First-principles data

crystal; space group; case; theory; remark; result
3R-molybdenum disulfide; R3m; two-dimensional structure, 3 layers thick; LDA; -; hole mass (harmonic mean over directions) 0.719 m_e
monoclinic hafnium tungsten oxide (HfWO5); Cc; -; HSE06@PBE; -; computed band gap 3.77 eV
monoclinic hafnium zirconium chloride (HfZrCl8); P2; -; r²SCAN+rVV10; doubtful: it includes the strain energy of another functional's geometry; energy of formation -2.16 eV per atom
orthorhombic Ti3ZrGe4Si4; C222; -; r²SCAN+rVV10+SOC; doubtful: it includes the strain energy of another functional's geometry; energy of formation -0.48 eV per atom